PBEsol gives tetragonal Sr2TiMnO6 (space group #123) (+1% strain applied along the [100] axis) (remark: not the ground state) a magnetic moment of 0.30 Bohr magnetons per atom.